Simulation summary

a 2-atom Fe cluster on β-Si3N4(10-10) with 4.5 NH2 and 4.5 NH per nm², lowest form found, unreacted with the surface by rev-vdW-DF2 (remark: the same calculation in r2SCAN+rVV10 missed its lab check; the flat form isn't level) => formation energy per atom relative to the bulk metal 2.96 eV, Eb = (E_slab + n E_atom − E_cluster/slab)/n 2.07 eV
amorphous InGaZnO4 surface with OH at an areal density of 6.9 nm⁻², Xe atom (in a molecule with no bond to the surface; bonded to 2 F) of intact adsorbed XeF2, areal coverage of 0.86 per square nanometer by r²SCAN+rVV10 (remark: one small patch, and a learned potential made the glass; the surface is metastable, as it has a lower form; at best metastable, as a reacted form is lower) => minimum Xe–F bond length 2.00 Å, largest bonded Xe–F distance 2.03 Å, Δz above the uppermost heavy atom of the adsorbate-free surface 0.7 Å
second intermediate in the aqueous cleavage of the Si-Si bond of SiH(OH)2-SiH3 (a cluster model of silicon) by water (helped by NH3), 3 further explicit waters, etchant at 1 mol/L, associative path; at this point: adduct by ωB97M-V/SMD//B3LYP-D4 => Wiberg bond order between the central Si and the leaving Si 0.87, central Si atomic charge (IAO) 1.27 e, IAO partial charge of the leaving silicon atom 0.24 e
missing O atom near the interface of an Al2O3 film on Al0.25Ga0.75N(0001), 1.7 Å into the amorphous Al2O3 from interface 2, the N face, (000-1), of Al0.25Ga0.75N against Al2O3, total charge +1, reaction: H in the O vacancy → the vacancy + H on a nearby anion by r²SCAN + transition-state theory with a kT/h prefactor (remark: one path at one site in one model; a higher saddle may be missing; the products have a lower arrangement; not checked against measurements) => zero-point-corrected log10 of the reverse reaction rate in s⁻¹ at 125 °C 3.8, zero-point-corrected log10 of the reverse reaction rate in s⁻¹ at 400 °C 7.7
amorphous Ga-Zn oxide (Ga:Zn = 1:1), O atom (bonded to 2 Ga and 1 Zn; 3.25 Å from the defect) at interstitial H (charge +1; as a hydroxyl; nearest metals Ga at 2.3 Å, Ga at 2.3 Å, Zn at 2.4 Å, Ga at 2.7 Å and Zn at 3.0 Å) by LAK on r²SCAN geometries (remark: such values missed their lab check; a learned potential made the glass; includes a lasting rearrangement of the glass) => ¹⁷O quadrupole coupling constant (C_Q) 6.21 MHz
the reactant complex of the gas-phase protolysis NiH(tmeda)Cl + H2 → NiH2(tmeda) + HCl, triplet; tmeda: tetramethylethylenediamine by PW6B95-D3(BJ)//ωB97X-D3(BJ) (remark: not checked against measurements; a ground state's spin is unsure) => enthalpy minus the summed enthalpies of the isolated reactants, all at 298 K -1.8 kJ mol⁻¹
beta-gallium(III) oxide, Pt-on-Ga substitution (Pt_Ga), charge +1, on the Ga site with 6 O at 1.94 to 2.07 Å, atom: O with 2 Ga at 1.86 to 1.97 Å and 1 Pt at 2.01 Å, 2.0 Å from the defect by HSE06 ΔSCF on r²SCAN geometries (remark: such values missed their lab check) => O 1s core-level shift relative to the same site in the perfect crystal 0.82 eV, ΔEB(O 1s) relative to the perfect-crystal O site average 0.59 eV
perovskite CaTiO3 with 2 Ca replaced by Na and 2 Ti by Ta in a supercell of 8 formula units, one SQS realization, zero-stress geometry, s.g. P1, a ≤ b ≤ c in pseudocubic notation by r²SCAN+rVV10 (remark: not checked against measurements; the perovskite cell's tilts and polarity may come from its cation order; includes local shifts around the defects) => mean Ti polar displacement ⟨ua⟩ 0.016 Å, average Ti polar off-centering along b 0.012 Å, average polar displacement of Ti along c 0.099 Å
amorphous Ga-Zn-O with Ga:Zn = 1:5, 78 O atoms, pristine structure from quench run 4 by HSE06 on r²SCAN geometries (remark: such values missed their lab check; a learned potential made the glass) => average absolute nuclear quadrupole coupling constant C_Q of ¹⁷O across all sites 3.15 MHz, ¹⁷O QCC C_Q (mean magnitude over the 25 oxygen atoms coordinated to 3 metal centers) 4.64 MHz, ¹⁷O QCC C_Q (mean magnitude over the 53 oxygen atoms coordinated to 4 metal centers) 2.44 MHz
amorphous In-Zn-O with In:Zn = 5:1, O atom (bonded to 2 In and 2 Zn; 3.90 Å from the defect) at interstitial H (charge +1; as a hydroxyl; nearest metals Zn at 2.5 Å, In at 2.6 Å, In at 2.6 Å, In at 3.0 Å and Zn at 3.2 Å) by LAK on r²SCAN geometries (remark: such values missed their lab check; a learned potential made the glass) => ¹⁷O quadrupole coupling constant (C_Q) 2.09 MHz
diamond cubic Si (Fd-3m), Al on Si's site next to Au on Si's site, charge 0, spin 1, about C3v symmetry, nucleus: Si with 4 Si at 2.34 to 2.36 Å, 3.91 Å from the atom with the most spin, mean of 6 alike by r²SCAN on HSE06 geometries (remark: the ground state is unsure) => spin density integrated over the atom's Voronoi cell 0.033 electrons
distorted, bare (100) slab of cubic TaN, N atom (bonded to H and 2 C, and to Ta of the surface) of intact adsorbed HNMe2, areal coverage of 0.65 per square nanometer by r²SCAN+rVV10 (remark: the thin slab distorts; the surface is metastable, as it has a lower form) => N-H bond distance 1.02 Å, N-C bond distance 1.47 Å, d(N–Ta_surf) 2.34 Å, Δz above the uppermost heavy atom of the adsorbate-free surface 1.7 Å